With DFT (r2SCAN), we obtain for Fe2Co2Ga (space group R-3m, #166) a B_0 of 172 GPa.

Calculations on Ag2AlBS4 (space group I-4, #82) with DFT (r2SCAN) yield a B_0 of 83 GPa.

Calculations on Hf5ZrN6 (space group C2/m, #12) with DFT-PBEsol yield a B_0 of 282 GPa.

Calculations on Li2NbO3 (space group Immm, #71) with DFT (r2SCAN) yield a B_0 of 149 GPa.